gas-phase ion-pair formation e⁻ + TeCl(SMe) → TeCl⁻ + SMe⁺ (rearranged) + e⁻ by B2GP-PLYP-D3(BJ)//ωB97X-D3(BJ) (remark: not checked against measurements) → thermodynamic energy threshold E_thr at 0 K 7.84 eV
the gas-phase ion-pair formation e⁻ + In(NH2)(NHtBu)2 → In(NH2)(NHtBu)⁻ + NHtBu⁺ (rearranged) + e⁻ by B2GP-PLYP-D3(BJ)//ωB97X-D3(BJ) (remark: not checked against measurements) → thermodynamic energy threshold E_thr at 0 K 5.86 eV
the gas-phase dissociative ionization e⁻ + SbH2(NMe2) → SbH2 + NMe2⁺ (rearranged) + 2 e⁻ by r²SCAN-D4//ωB97X-D3(BJ) (remark: not checked against measurements) → thermodynamic energy threshold E_thr at 0 K 7.78 eV
gas-phase dissociative electron attachment e⁻ + RuH(hfac)(CO)2 → Ru(hfac)(CO)2⁻ + H, hfac: hexafluoroacetylacetonato by B2GP-PLYP-D3(BJ)//ωB97X-D3(BJ) (remark: not checked against measurements) → thermodynamic energy threshold E_thr at 0 K -0.23 eV